Computed values

Within LAK on r2SCAN geometries, InGaZnO$_{4}$ (space group R3m) with 6.25% Zr substitution on the In sublattice (7.7×10²⁰ cm⁻³) (non-SOC calculation, crystal with distinct Ga and Zn layers, ordered array of charge-neutral dopants, undoped lattice constants from r2SCAN) (remark: not checked against measurements) is found to have an ε$_{F}$ − ε$_{c}$ of 0.948 eV. Reacted tBuCOOH (split into C5H9O2 (on Zr) and H (on O)) on hydroxylated ($\bar{1}$11) face of monoclinic-phase ZrO$_{2}$ bearing 4.5 bridging OH groups per square nanometer (θ = 0.75 nm⁻²) was studied in r2SCAN on r2SCAN+rVV10 geometries (remark: other products may be lower), where its change in vacuum level on adsorption (after minus before) equals -0.24 eV. the asymmetric 40.5° grain boundary (5 -14 3)/(-5 -13 6) (Σ23) in fcc Ir was studied in GGA-PBEsol (remark: not checked against measurements), where its grain boundary formation energy equals 2.17 J m-2. Within transition-state theory on rev-vdW-DF2//r2SCAN+rVV10, H2 adsorbed on methylated amorphous SiO2 (a model of SiOCH), with 2.8 Si-CH3 and 1.4 OH per nm², carrying the product of Ru(chd)(CO)3 → Ru(chd)(CO)2* + CO (simulation cell cross-section 1.45 nm²) (remark: not checked against measurements; one patch of a glass that a learned potential made; the slab may have a lower form) is found to have a common logarithm of k$_{des}$ in s⁻¹ for the molecularly adsorbed species leaving intact at 150 °C of 12.2, a common logarithm of k$_{des}$ in s⁻¹ for the molecularly adsorbed species leaving intact at 250 °C of 12.2, a common logarithm of k$_{des}$ in s⁻¹ for the molecularly adsorbed species leaving intact at 350 °C of 12.2 and a common logarithm of k$_{des}$ in s⁻¹ for the molecularly adsorbed species leaving intact at 450 °C of 12.2. The reaction Si-H* + SiH3(NSi2H6) → Si-NSi2H6* + SiH4 on Si(100)-(2×1):H with one H per dimer atom (simulation cell cross-section 1.18 nm²) was studied in ωB97M-V//r2SCAN+rVV10 with a CCSD(T) cluster correction (remark: not checked against measurements), where its ΔE$_{rxn}$ (separated reactants → adsorbed products) equals -0.44 eV, its reaction energy to the fully separated products, referenced to the separated reactants equals -0.25 eV and its product desorption energy equals 0.19 eV. The Ti interstitial in beta-silicon nitride (charge 0, spin 1, about Ci symmetry, nucleus: N with 3 Si at 1.73 Å, 3.31 Å from the atom with the most spin, mean of 2 alike) was studied in DD-PBE0 on HSE06 geometries (remark: this charge is never the stable one), where its ¹⁴N isotropic hyperfine coupling constant equals 3.10 MHz, its ¹⁴N anisotropic hyperfine constant b (A∥ = a + 2b) equals 0.40 MHz, its quadrupolar coupling constant C$_{Q}$ for nitrogen-14 equals -2.32 MHz and its Voronoi spin population of the atom equals 0.028 electrons. Within GGA-PBEsol, La-doped wurtzite GaN with La on 16.7% of cation sites ((0001) film, ε$_{xx}$ = ε$_{yy}$ = -2%, single SQS cell (Ga$_{40}$La$_{8}$N$_{48}$), single ferroelectric domain) (remark: not checked against measurements) is found to have an elastic constant C$_{11}$ of 265 GPa, an elastic constant C$_{12}$ of 142 GPa, an elastic constant C$_{13}$ of 110 GPa, an elastic constant C$_{33}$ of 291 GPa and an elastic constant C$_{44}$ of 57 GPa. the gas-phase reaction B(NMe2)(OH)2 → B(NMe2)(OH) + OH was studied in a collision-limit estimate on PBE0-D3(BJ) (remark: not checked against measurements), where its upper-limit estimate of log10(k$_{∞}$ / s⁻¹) at T = 200 °C equals -45.3, its upper-limit estimate of log10(k$_{∞}$ / s⁻¹) at T = 300 °C equals -34.1 and its upper-limit estimate of log10(k$_{∞}$ / s⁻¹) at T = 400 °C equals -26.3. Within HISS, F_O in a-InGaZnO$_{4}$ (cooling rate 3 K/ps) (O site coordinated by one Ga (1.85 Å), two Zn (1.97, 2.14 Å) and one In (2.21 Å) in the pristine host, Fermi level at CBM, relative to ½F$_{2}$ and ½O$_{2}$) (remark: a learned potential made the glass; not checked against measurements; one site in one model; includes a lasting rearrangement of the glass) is found to have an energy of formation for charge state -1 of 0.64 eV. non-crystalline Ru$_{20}$Al$_{80}$ (rapidly cooled from the liquid state) was studied in GGA-PBEsol (remark: a learned potential made the glass), where its density of states at the Fermi energy N(E$_{F}$) equals 0.32 states/(eV atom). the gas-phase reaction AlMeCl2(PH3) → AlMeCl2 + PH3 was studied in a collision-limit estimate on ωB97M(2)//PBE0-D3(BJ) (remark: not checked against measurements), where its upper-limit estimate of log10(k$_{∞}$ / s⁻¹) at T = 200 °C equals 10.7, its upper-limit estimate of log10(k$_{∞}$ / s⁻¹) at T = 300 °C equals 11.7 and its upper-limit estimate of log10(k$_{∞}$ / s⁻¹) at T = 400 °C equals 12.5. Ru on C's site in 4H-SiC (space group P63mc) (on the 2a site with 4 Si neighbours at a mean 1.89 Å) was studied in r²SCAN, where its d$_{min}$(Ru–Si), q = -1 equals 2.19 Å, its Ru displacement from the ideal lattice site, charge state -1 equals 0.54 Å, its d$_{min}$(Ru–Si), q = -2 equals 2.20 Å and its Ru displacement from the ideal lattice site, charge state -2 equals 0.60 Å.